{"compound": "CsRbPbSnCl6", "space_group": "P2/m", "method": "PET-OMat-S (machine-learned potential)", "average volume per atom [A^3/atom]": 35.3}
{"compound": "Ba2TiNbS6", "space_group": "P-3m1", "method": "LDA", "C33 [GPa]": 160.7, "C44 [GPa]": 2.49}
{"compound": "SnO2", "space_group": "P3121", "system": "(0001) facet, d_slab = 10.4 Å", "method": "PBEsol", "surface energy γ [J/m²]": 0.61}
{"compound": "MgMnO3 ilmenite", "system": "Zn_{Mg}, on 1 of 8 sublattice sites", "method": "r²SCAN", "total magnetic moment per cell [μB]": 0.000, "maximum atom-resolved spin moment [μB]": 2.806}